| Crystal | Symmetry | Functional | Remark | Magnetization M [μ_B/atom] |
|---|---|---|---|---|
| Lu₈Ge₃VO₂₀ | P1, #1 | r2SCAN meta-GGA | the magnetic order is undecided | 0.03 |
| Sr₂CaAlO₄F | Ima2, #46 | r2SCAN meta-GGA | - | 0.00 |
| LaIn₂Bi | P4/mmm, #123 | DFT (PBEsol) | - | 0.00 |
| Bi₈Sb₇AsO₃₂ | P1̄, #2 | r2SCAN meta-GGA | - | 0.00 |